Q: What does r2SCAN and r2SCAN+rVV10 give for Rb2SeCl6 (space group Fm-3m)?
A: The static dielectric constant is 7.

Task: estimate the HSE06 + spin-orbit coupling result for NbRuP (space group Pnma).
Answer: undoped Seebeck coefficient (a, 300 K) -16 μV/K, undoped Seebeck coefficient (a, 600 K) -25 μV/K, undoped Seebeck coefficient (a, 900 K) -26 μV/K, undoped Seebeck coefficient (b, 300 K) 0 μV/K, undoped Seebeck coefficient (b, 600 K) -1 μV/K and undoped Seebeck coefficient (b, 900 K) -2 μV/K

Q: What does DFT-r2SCAN give for TiO2(B) (space group C2/m) (at 600 K)?
A: The median free path (heat carriers) is 17 nm, the median speed (heat carriers) is 3.8 km/s and the median lifetime (heat carriers) is 3.3 ps.

Task: estimate the DFT-r2SCAN result for LiLa2HO3 (space group Immm).
Answer: isochoric specific heat at 298 K 0.392 J/(g K)